Simulation summary

[DFT (r2SCAN)] Fe3Co4Ge2 (P-3m1), (10-10) surface, ending in FeCoGe over FeCo2: μ_loc (topmost Fe atoms) = 3.06 μ_B, μ_loc (topmost Co atoms) = 1.76 μ_B
[r2SCAN+U] monoclinic Ba3Zr2MoO9(100) surface (C2/m), a half-occupied layer of O termination above BaZrO: μ_loc (topmost Mo atoms) = 0.95 μ_B